First-principles data

Q: What does GGA-PBEsol give for CdSnGeZnO4 [Pm] (+1.5% shear strain between [010] and [001]) (remark: doubtful)?
A: The mean electronic relative permittivity is 10.64 and the long-wavelength refractive index (mean over directions) is 3.262.

Q: What does GGA-PBEsol give for Ta₁₀MoW [C2/m, No. 12] ((001) plane strained biaxially by +1.5%, remaining dimensions unchanged) (remark: without LO-TO splitting)?
A: The highest zone-center phonon is 193 cm⁻¹.

Q: What does PET-OMAD-S (machine-learned potential) give for PdAl₆Ge₂ [P-62m, No. 189]?
A: The shear modulus (Hill average) is 37.84 GPa, the Young's modulus (Hill average) is 99.30 GPa, the elastic constant C11 is 146.9 GPa, the elastic constant C12 is 77.36 GPa, the elastic constant C13 is 51.96 GPa and the elastic constant C33 is 139.8 GPa.

Q: What does RS-DDH give for Na2ThP2 [P-3m1]?
A: The calculated band gap is 2.06 eV.

Task: estimate the PET-OMat-S (machine-learned potential) result for Sn4PbGeSi2 [I-4].
Answer: shear modulus (Hill average) 25.98 GPa, Young's modulus (Hill average) 64.80 GPa, highest zone-centre vibration of the computed cell 319.2 cm⁻¹, energy of mixing from Sn2GeSi and Sn2PbSi in the I-42d structure 14.00 meV/atom, Poisson's ratio (Hill average) 0.247 and longitudinal speed of sound in a polycrystal 3.785 km/s

Q: What does rVV10 give for 3R-tungsten disulphide (shear strain of +6.75% between the [11-20] and [0001] directions)?
A: The energy relative to the unstrained cell is 3.757 meV/atom and the shear stress is 0.933 GPa.

Q: What does Stillinger-Weber (force field) give for Hg₂Cd₃S₄Se [R3m, No. 160]?
A: The shear modulus (Hill average) is 31.90 GPa, the Young's modulus (Hill average) is 81.49 GPa, the elastic constant C11 is 105.8 GPa, the elastic constant C12 is 39.36 GPa, the elastic constant C13 is 36.62 GPa and the elastic constant C33 is 111.7 GPa.

Task: estimate the GGA-PBEsol result for TiNbCN [P2₁/m, No. 11].
Answer: elastic Debye temperature 811.0 K

Q: What does r²SCAN give for Cs₂HOCl [P2₁/m, No. 11] (constrained to the Rb₂HOCl lattice)?
A: The mean distance to the nearest neighbour is 2.115 Å and the mean distance from the Cs site to its first shell of neighbours is 3.007 Å.

Task: estimate the N12 result for RaIn₂H₆ [R3m, No. 160].
Answer: electron effective mass 0.54 electron masses

Task: estimate the LDA result for TaAu5 [C2/m].
Answer: density of states within about 0.2 eV of the Fermi level 0.442 states/eV per atom

Task: estimate the SG4 result for GaSbO₃ [R3m, No. 160] (at 1.5 GPa).
Answer: lowest optical phonon at the zone centre (negative if imaginary) 175.8 cm⁻¹, mean electronic relative permittivity 5.260, long-wavelength refractive index (mean over directions) 2.293 and birefringence (extraordinary less ordinary index) -0.122